We ran MACE-MPA-0+D3(BJ) (machine-learned potential) on GaN5O14 (I-4) (+4.5% biaxial strain in the (001) plane) and found that its energy difference ΔE with respect to the unstrained lattice is 3.592 meV per atom and its mean biaxial stress (tension positive) is 0.929 GPa.
We ran EAM (force field) on FeCoPtNi (Pmmm) (+1.5% axial strain along [010] at fixed cross-section) and found that its energy difference ΔE with respect to the unstrained lattice is 1.769 meV per atom and its applied uniaxial stress (σ > 0 for tension) is 3.182 GPa.
When BST50 (I4mm) (sheared by +1.5% between the [001] and [100] axes) is calculated with SevenNet-0 (machine-learned potential) (remark: doubtful: the reference from which the result counts may be unsound), the energy difference ΔE with respect to the unstrained lattice is 0.409 meV per atom.
We ran GFN1-xTB (tight binding) on AlB7N8 (Cm) (under biaxial strain of +1% in the (001) plane) and found that its energy difference ΔE with respect to the unstrained lattice is 3.099 meV per atom and its mean biaxial stress (tension positive) is 7.516 GPa.
We ran PET-OMAD-S (machine-learned potential) on Ta3AlC2 MAX phase (under biaxial strain of -2% in the (0001) plane) and found that its energy difference ΔE with respect to the unstrained lattice is 12.70 meV per atom and its mean biaxial stress (tension positive) is -8.344 GPa.
When CdZnO2 (Cm) (under biaxial strain of +1% in the (001) plane) is calculated with PET-MAD-S 1.6 (machine-learned potential), the energy difference ΔE with respect to the unstrained lattice is 0.538 meV per atom and the mean biaxial stress (tension positive) is 0.620 GPa.
When Ba2BiTaO6 (R-3) (under biaxial strain of +1.6% in the (10-10) plane) is calculated with PET-OMAD-S+D3(BJ) (machine-learned potential) (remark: doubtful: the cells may differ in a second way, such as a distortion that only some of them made, so their differences needn't come from the stated change), the energy difference ΔE with respect to the unstrained lattice is 1.137 meV per atom and the mean biaxial stress (tension positive) is 1.871 GPa.
When SrPbTi2O6 (P4/mmm) (-2.4% biaxial strain in the (001) plane) is calculated with DFT (PBE), the energy difference ΔE with respect to the unstrained lattice is 15.67 meV per atom and the mean biaxial stress (tension positive) is -8.887 GPa.
When W3MoO12 (I4mm) (under biaxial strain of -2% in the (001) plane) is calculated with DFT (PBEsol), the energy difference ΔE with respect to the unstrained lattice is 15.75 meV per atom and the mean biaxial stress (tension positive) is -8.636 GPa.
We ran MACE-MPA-0 (machine-learned potential) on Y2TaNbO8 (C2) (+0.75% [001] uniaxial strain) and found that its energy difference ΔE with respect to the unstrained lattice is 0.488 meV per atom and its applied uniaxial stress (σ > 0 for tension) is 1.637 GPa.
When a two-dimensional crystal of MoSTe (uniaxially strained by +1% along a shortest lattice vector) is calculated with PBEsol+D3(BJ), the energy difference ΔE with respect to the unstrained lattice is 1.106 meV per atom and the uniaxial stress (tension positive) is 1.125 N/m.
When Ta3Al3C5 (P6_3/mmc) (+1% [1-100] uniaxial strain) is calculated with MACE-MPA-0 (machine-learned potential), the energy difference ΔE with respect to the unstrained lattice is 1.304 meV per atom and the applied uniaxial stress (σ > 0 for tension) is 3.696 GPa.
We ran SevenNet-l3i5 (machine-learned potential) on Hf3ZrO8 (Pmm2) (+1% [010] uniaxial strain) and found that its energy difference ΔE with respect to the unstrained lattice is 0.692 meV per atom and its applied uniaxial stress (σ > 0 for tension) is 1.949 GPa.
We ran SevenNet-0 (machine-learned potential) on LaAl3C3 (P6_3/mmc) (under biaxial strain of -1.2% in the (0001) plane) and found that its energy difference ΔE with respect to the unstrained lattice is 3.497 meV per atom and its mean biaxial stress (tension positive) is -3.546 GPa.
When LaPd2Si2 (I4/mmm) (under biaxial strain of -0.75% in the (001) plane) is calculated with CHGNet 0.3.0 (machine-learned potential), the energy difference ΔE with respect to the unstrained lattice is 0.624 meV per atom and the mean biaxial stress (tension positive) is -0.662 GPa.
When alpha-quartz silicon dioxide (+3% axial strain along [0001] at fixed cross-section) is calculated with rigid-ion Morse (force field), the energy difference ΔE with respect to the unstrained lattice is 3.495 meV per atom and the applied uniaxial stress (σ > 0 for tension) is 2.820 GPa.